Simulation summary

HfTaSi (space group Fmmm) by PBE → cell length a 5.155 Å, unit cell dimension b 8.823 Å, c lattice constant 9.121 Å
Al3AsN2 (space group Cmc21) by PBE → crystallographic density D_x 3.698 g cm⁻³, mean nearest-neighbor separation 2.015 Å, cell length a 10.39 Å, unit cell dimension b 5.862 Å, c lattice constant 5.425 Å, mean As–neighbor distance (4 nearest neighbors) 2.459 Å
hafnium(IV) sulfide, Sb_S defect in a sheet, 4.17% Sb doping by PBE → calculated E_LUMO − E_HOMO 0.000 eV
WMoSe3Te (space group P3m1), As substituting for Te (next to 3 Mo), 1 in 6 by PBE (remark: doubtful: it includes the strain energy of another functional's geometry) → substitutional energy 0.5 eV
K5Te3 (space group I4/m), neutral Li_i defect, 32-atom cell, K-rich growth conditions by PBE (remark: doubtful) → defect formation enthalpy ΔH_f -1.1 eV
aluminium trichloride (space group C2/m) by PBEsol+D3 → formation enthalpy -1.7 eV/atom [lab value: formation enthalpy = -704 kJ/mol (298 K)]
ordered SnSe0.2Te0.8 (space group R-3m) by PET-OMat-S (machine-learned potential) → formation enthalpy -0.3 eV/atom
rutile SnO2 (space group P42/mnm), neutral Li interstitial, 24-atom cell, O-rich by MACE-MPA-0+D3(BJ) (machine-learned potential) → defect formation enthalpy ΔH_f -1.2 eV
ScInAl2O6 (space group R3) by SevenNet-l3i5 (machine-learned potential) → volume per atom 10 Å^3/atom
YSc2In3N6 (space group C2/m) by PBEsol → formation enthalpy -0.9 eV/atom
3R-niobium(IV) sulfide, 2D sheet, 3 layers thick by r²SCAN+D3(BJ) → mean nearest-neighbor separation 2.473 Å, thickness excluding van der Waals radii 15.27 Å, average layer-to-layer distance 6.078 Å
PbSnSi4Ge6 (space group Cm), (010) surface plane, 18.3 Å thin film by PBE → vacuum work function 4.4 eV
ordered NiZnSb0.5As0.5 (space group P4mm), Ga_As defect, substitution level 1/4 by PBEsol → substitutional energy -0.3 eV
Si3GeSn2 (space group P3m1), (11-20) surface, 8.2 Å film, hydrogen-capped by rev-vdW-DF2 → calculated band gap 1.0 eV
Na2LiN3C3O3 (space group Cm) by MACE-MPA-0+D3(BJ) (machine-learned potential) → volume per atom 13 Å^3/atom
ordered Ge0.5Si2.5N4 (space group Pm), O_N defect (site 8 of 8), substitution level 1/16 by LDA (remark: doubtful: it includes the strain energy of another functional's geometry) → substitutional energy 1.1 eV